formula & symmetry & system & theory & remark & result \\
\hline
B$_{3}$NP$_{2}$ & Imm2, No. 44 & - & GFN1-xTB (tight binding) & - & cell volume per atom 9.7 Å^3/atom \\
Ru$_{3}$NbO$_{8}$ & Cmmm, No. 65 & - & SevenNet-l3i5 (machine-learned potential) & without LO-TO splitting & ω$_{max}$(Γ) 676 cm⁻¹ \\
Ca3WO6 & R-3 & +2% biaxial strain in the (0001) plane & GGA-PBEsol & - & computed minimum direct band gap 3.318 eV \\
Si4C3Ge & Amm2 & - & WC & - & mean density of states in a window of roughly ±0.2 eV centred on E$_{F}$ 0.106 states/eV per atom \\
MoWSe$_{4}$ & - & 2D sheet, at the lattice parameters of WMoS$_{4}$ & PBE0@PBE & - & electron affinity 3.07 eV \\
ZrAgGe & I4/mmm & - & rSCAN & doubtful: it includes the strain energy of another functional's geometry & ΔE$_{f}$ -0.53 eV per atom \\
Al$_{2}$GaN$_{3}$ & I$\bar{4}$m2, No. 119 & - & PET-OMAD-S (machine-learned potential) & - & cell volume per atom 10.8 Å^3/atom \\
TaReS2Se2 & P-6m2 & - & r2SCAN+rVV10 & - & mean density of states in a window of roughly ±0.2 eV centred on E$_{F}$ 0.680 states/eV per atom \\
Zr2W2C3 & R3m & - & PET-OMat-S (machine-learned potential) & - & bulk modulus B$_{0}$ 242 GPa \\
AgNb & R$\bar{3}$m, No. 166 & - & r²SCAN & - & density 9.477 g/cm3; mean nearest-neighbour (NN) spacing 2.832 Å; cell parameter a 2.832 Å; cell length c 15.20 Å; min. NN distance for Ag 2.832 Å \\
VTi$_{4}$CN$_{4}$ & Immm, No. 71 & (001)-plane biaxial strain: +1.6% & GGA-PBEsol & - & computed band gap E$_{g}$ 0.00 eV \\
pre-perovskite TiPbO$_{3}$ & I4/m, No. 87 & +2% axial strain in the [001] direction & LDA & - & directional harmonic mean hole mass ⟨1/m$_{h}$*⟩⁻¹ 1.272 m_0 \\
HfTiV2Se8 & Cmm2 & - & revPBE & - & mean density of states in a window of roughly ±0.4 eV centred on E$_{F}$ 0.540 states/eV per atom; spin polarisation in the vicinity of the Fermi level 67.06 %; highest spin magnetic moment among all atomic sites 1.333 μB \\
SnGeSe$_{2}$ & - & 2D sheet, +2% uniaxial strain along the shortest lattice vector, other dimensions fixed & LDA & - & frequency of the lowest Γ-point optical mode (negative values denote imaginary frequencies) 61.11 cm⁻¹ \\
Zn$_{6}$S$_{2}$Se$_{3}$Te & Cm, No. 8 & - & PBE+D3(BJ) & doubtful & directional harmonic mean hole mass ⟨1/m$_{h}$*⟩⁻¹ 0.295 m_0 \\
ordered GeS$_{0.25}$Se$_{0.25}$Te$_{0.5}$ & #6 & - & rev-vdW-DF2 & - & shortest center-to-vertex distance in the Te coordination polyhedron 2.775 Å; d$_{max}$ from Te to its first coordination shell 2.837 Å \\
As$_{8}$Te$_{9}$ & R$\bar{3}$m, No. 166 & - & LDA & - & ΔE$_{f}$ -0.01 eV per atom \\
HfW2CN2 & P3m1 & - & revTPSS & - & cell volume per atom 10.7 Å^3/atom \\
Ga5AlN6 & R3 & -0.8% uniaxial strain along [0001] & MACE-MPA-0 (machine-learned potential) & - & cell volume per atom 11.5 Å^3/atom \\
Co$_{2}$Sr & Fd$\bar{3}$m, No. 227 & at the lattice parameters of SrRh$_{2}$ & LDA & - & net magnetization 0.85 μB per atom \\
TiHfS$_{2}$Se$_{2}$ & - & 2D sheet & HSE & doubtful: the step to a band edge, which was taken from another method's bands, may not hold here & ionization potential (IP) 5.78 eV \\
SnZrSr$_{2}$O$_{6}$ & I4/m, No. 87 & (110)-plane biaxial strain: +2% & GGA-PBEsol & - & computed band gap E$_{g}$ 3.89 eV \\
PbLaLiP$_{2}$ & Pmmm, No. 47 & - & vdW-DF-cx & - & mean density of states in a window of roughly ±0.2 eV centred on E$_{F}$ 0.290 states/eV per atom \\
Ti$_{3}$NbO$_{8}$ & C222, No. 21 & - & GGA-PBE & doubtful & mean density of states in a window of roughly ±0.4 eV centred on E$_{F}$ 0.348 states/eV per atom; spin polarisation in the vicinity of the Fermi level 22.42 % \\